Compound; Symmetry; Method; Result
orthorhombic thallium calcium bromide; Cmcm; r2SCAN+rVV10; "Tl 6s orbital occupancy per atom 2.0; occupied Tl 6s band centre relative to the VBM -3.19 eV; Tl 6p orbital occupancy per atom 0.8; Br 4p orbital occupancy per atom 5.6; occupied Br 4p band centre relative to the VBM -1.50 eV"
tetragonal Pt3Ni5; P4/mmm; r2SCAN; "Ni 3d orbital occupancy per atom 8.8; occupied Ni 3d band centre relative to EF -2.09 eV; Pt 5d orbital occupancy per atom 9.0; occupied Pt 5d band centre relative to EF -3.73 eV"
Li3AgS2; Ibam; r2SCAN; "Ag 4d orbital occupancy per atom 9.7; occupied Ag 4d band centre relative to the VBM -3.69 eV; S 3p orbital occupancy per atom 5.3; occupied S 3p band centre relative to the VBM -2.09 eV"
monoclinic CrCeP2N6; C2/c; r2SCAN; "Ce 5d orbital occupancy per atom 1.5; occupied Ce 5d band centre relative to EF -3.69 eV; Ce 4f orbital occupancy per atom 1.0; occupied Ce 4f band centre relative to EF -1.46 eV; Cr 3d orbital occupancy per atom 4.3; occupied Cr 3d band centre relative to EF -2.71 eV"
monoclinic Be2ZnF6; C2/c; r2SCAN; "Zn 3d orbital occupancy per atom 10; occupied Zn 3d band centre relative to the VBM -2.41 eV; F 2p orbital occupancy per atom 5.7; occupied F 2p band centre relative to the VBM -2.44 eV"
triclinic C13H15NO5; P-1; r2SCAN+rVV10; "C 2p orbital occupancy per atom 2.7; occupied C 2p band centre relative to the VBM -5.44 eV; H 1s orbital occupancy per atom 0.6; occupied H 1s band centre relative to the VBM -5.86 eV; O 2p orbital occupancy per atom 4.5; occupied O 2p band centre relative to the VBM -3.88 eV"
triclinic Hf3Lu4O12; P-1; r2SCAN; "O 2p orbital occupancy per atom 4.9; occupied O 2p band centre relative to the VBM -2.08 eV"
rhombohedral SnAu4Mg2Y; R-3m; r2SCAN; "Y 4d orbital occupancy per atom 2.3; occupied Y 4d band centre relative to EF -2.60 eV; Au 5d orbital occupancy per atom 9.7; occupied Au 5d band centre relative to EF -4.98 eV; Sn 5s orbital occupancy per atom 1.8; occupied Sn 5s band centre relative to EF -7.22 eV"
orthorhombic TiCeAsO2; Cmcm; r2SCAN; "As 4s orbital occupancy per atom 1.6; occupied As 4s band centre relative to EF -11.22 eV; As 4p orbital occupancy per atom 3.8; occupied As 4p band centre relative to EF -3.00 eV; O 2p orbital occupancy per atom 4.8; occupied O 2p band centre relative to EF -4.66 eV"
tetragonal Ru3CoSr2Si4; P-4m2; r2SCAN; "Co 3d orbital occupancy per atom 8.1; occupied Co 3d band centre relative to EF -1.65 eV; Ru 4d orbital occupancy per atom 7.7; occupied Ru 4d band centre relative to EF -2.51 eV; Si 3p orbital occupancy per atom 2.9; occupied Si 3p band centre relative to EF -3.20 eV"
cubic AlZnLa2; Fm-3m; r2SCAN; "Al 3p orbital occupancy per atom 2.2; occupied Al 3p band centre relative to EF -1.19 eV"
monoclinic Sn3GeS6; P2_1/m; r2SCAN+rVV10; "Sn 5s orbital occupancy per atom 1.4; occupied Sn 5s band centre relative to the VBM -7.29 eV; Sn 5p orbital occupancy per atom 1.9; Ge 4s orbital occupancy per atom 1.8; occupied Ge 4s band centre relative to the VBM -6.53 eV; Ge 4p orbital occupancy per atom 1.9"
MgPd3Al6; P21/m; r2SCAN; "Pd 4d orbital occupancy per atom 9.3; occupied Pd 4d band centre relative to EF -4.28 eV; Al 3p orbital occupancy per atom 2.2; occupied Al 3p band centre relative to EF -3.72 eV"
trigonal W2TeSe3; P3m1; r2SCAN+rVV10; "W 5d orbital occupancy per atom 5.0; occupied W 5d band centre relative to the VBM -3.08 eV; Te 5s orbital occupancy per atom 1.8; occupied Te 5s band centre relative to the VBM -11.59 eV; Te 5p orbital occupancy per atom 4.1; occupied Te 5p band centre relative to the VBM -3.55 eV"
Mg2In8Bi; P4/mmm; r2SCAN; "In 5s orbital occupancy per atom 1.3; occupied In 5s band centre relative to EF -4.92 eV; In 5p orbital occupancy per atom 2.0; occupied In 5p band centre relative to EF -3.42 eV; Bi 6s orbital occupancy per atom 1.8; occupied Bi 6s band centre relative to EF -10.67 eV"
rhombohedral La2CaN; R-3m; r2SCAN+rVV10; "La 5d orbital occupancy per atom 1.9; occupied La 5d band centre relative to EF -1.75 eV; La 4f orbital occupancy per atom 0.2; occupied La 4f band centre relative to EF -2.02 eV; N 2p orbital occupancy per atom 3.9; occupied N 2p band centre relative to EF -3.23 eV"